First-principles data

We ran GGA-PBE on a (111) slab of ferrite (Fe) (9.8 Å thick film) and found that its net spin moment is 2.4 μB/atom. When the (110) surface of MnZn (Pm-3m) (6.2 Å film) is calculated with WC, the net spin moment is 1.7 μB/atom. We ran r²SCAN on tantalum vanadium titanium oxide (TaVTi2O8) (Immm) and found that its net spin moment is 0.2 μB/atom. We ran r²SCAN on intermetallic MnFePtNi (R3m) (remark: not the ground state) and found that its net spin moment is 1.9 μB/atom. When a (100) slab of iron molybdenum silicide (FeMoSi2) (P21) (9.3 Å thick film) is calculated with r²SCAN, the net spin moment is 0.5 μB/atom. When titanium niobium vanadium oxide (Ti2NbVO8) (P1) is calculated with GGA-PBE, the net spin moment is 0.2 μB/atom. When intermetallic IrRh2Co9 (P-62m) is calculated with GGA-PBE, the net spin moment is 1.4 μB/atom. We ran RPBE on a (110) film of intermetallic NiAl (about 10 Å thick, with iron in place of the outermost aluminum) and found that its net spin moment is 0.7 μB/atom. When the (100) surface of TiNbO4 (I-4m2) (5.9 Å film) is calculated with BLYP, the net spin moment is 0.1 μB/atom. We ran WC on rock-salt MnO (Fm-3m) (remark: not the ground state) and found that its net spin moment is 2.4 μB/atom. When a (110) slab of intermetallic Nb2CrFe (P4/mmm) (8.6 Å thick film) is calculated with GGA-PBEsol, the net spin moment is 0.3 μB/atom. We ran r²SCAN on titanium aluminum oxide (TiAl3O6) (R3) and found that its net spin moment is 0.1 μB/atom.